1. Cs2TiWN4 [I-4, #82]: DFT-r2SCAN volume 20.2 Å³ per atom
2. CoNi2Ga [P4/mmm, #123]: DFT (LDA) formation energy from the elements -0.23 eV/atom
3. SnSi5Ge6 [C222, #21]: GFN1-xTB (tight binding) volume 23.7 Å³ per atom
4. SnWS4 [R3m, #160]: mTASK directionally averaged hole effective mass (harmonic mean) 0.687 mₑ